Calculated properties

Interstitial chromium diffusion in MoSi$_{2}$ in I4/mmm was studied in DFT (r2SCAN), where its Bader charge on Cr in the most stable configuration equals -0.59 e, its local magnetic moment on Cr in the most stable configuration equals 0 Bohr magnetons, its relaxation volume Ω$_{rel}$ of the lowest-energy state equals 20.9 Å³, its minimum Cr-Si distance in the ground state equals 2.14 Å and its minimum Cr-Mo distance in the ground state equals 2.31 Å.
Within r2SCAN (VASP), interstitial chromium at a coherent (111) twin boundary in Ge in Fd$\bar{3}$m (in the q = +1 charge state) is found to have a net atomic charge of Cr from Bader analysis, lowest-energy site in the fault of 0.8 e, a minimum Cr–Ge separation for the most stable site within the fault of 2.694 Å, a Bader charge on Cr in the bulk-like region far from the fault of 0.7 e and a smallest chromium–germanium separation well away from the fault of 2.577 Å.
single Cr atom on suspended pristine single-layer 1H-WSe$_{2}$, 6% biaxial tension applied (at the relaxed adatom position) was studied in r2SCAN+rVV10, where its Bader charge of Cr equals 0.85 e, its shortest Cr-Se distance equals 2.51 Å and its shortest Cr-W distance equals 2.91 Å.